DFT results

BrClLi6O2 (space group #123), (001) in-plane biaxial strain of +2%; DFT-r2SCAN; E(ε) − E(0) 3.059 meV atom⁻¹; average of the two in-plane principal stresses (tension taken as positive) 1.994 GPa
α-Ge3N4, (11-20) in-plane biaxial strain of +3%; DFT-PBEsol (remark: doubtful); E(ε) − E(0) 22.32 meV atom⁻¹
ordered TiGa0.5Al0.5 (space group #47), (001) in-plane biaxial strain of +2%; PET-OMAD-S (machine-learned potential); E(ε) − E(0) 7.591 meV atom⁻¹; average of the two in-plane principal stresses (tension taken as positive) 4.043 GPa
InGa2N3 (indium gallium nitride) (space group #156), (0001) in-plane biaxial strain of +3%; PET-OMAD-S+D3(BJ) (machine-learned potential); E(ε) − E(0) 21.69 meV atom⁻¹; average of the two in-plane principal stresses (tension taken as positive) 8.825 GPa
Ta7W intermetallic (space group #229), (001) in-plane biaxial strain of +3%; MACE-MPA-0 (machine-learned potential); E(ε) − E(0) 20.66 meV atom⁻¹; average of the two in-plane principal stresses (tension taken as positive) 5.588 GPa
TiPtSTe3, sheet, +1.5% biaxial strain in its plane; DFT-PBEsol; E(ε) − E(0) 3.115 meV atom⁻¹; mean in-plane stress (σxx + σyy)/2 (negative in compression) 0.938 N/m
epsilon-Ag3Sn (space group #59), (010) in-plane biaxial strain of +4.5%; PET-MAD-S 1.6 (machine-learned potential); E(ε) − E(0) 20.09 meV atom⁻¹; average of the two in-plane principal stresses (tension taken as positive) 3.670 GPa
AgCdO4P (space group #63), -1.5% equibiaxial strain in (001), other strain components zero; DFT-PBE; E(ε) − E(0) 4.421 meV atom⁻¹; average of the two in-plane principal stresses (tension taken as positive) -3.776 GPa
SnWO5 (tin tungsten oxide) (space group #31), (010) in-plane biaxial strain of -3%; DFT-PBEsol; E(ε) − E(0) 34.69 meV atom⁻¹; average of the two in-plane principal stresses (tension taken as positive) -13.45 GPa
ordered Cd0.5Hg0.5Se (space group #115), (001) in-plane biaxial strain of -3%; Stillinger-Weber (force field); E(ε) − E(0) 12.86 meV atom⁻¹; average of the two in-plane principal stresses (tension taken as positive) -2.525 GPa
PdPtSe3Te (space group #7), (001) in-plane biaxial strain of +2%; optB88-vdW (remark: doubtful: it relaxed to a cell whose proportions differ from the given one's by over 8%); E(ε) − E(0) 5.399 meV atom⁻¹; average of the two in-plane principal stresses (tension taken as positive) 1.723 GPa
Co7Ge3Si3Ti4 (space group #160), -3% equibiaxial strain in (0001), other strain components zero; PET-OMat-S (machine-learned potential); E(ε) − E(0) 34.11 meV atom⁻¹; average of the two in-plane principal stresses (tension taken as positive) -15.42 GPa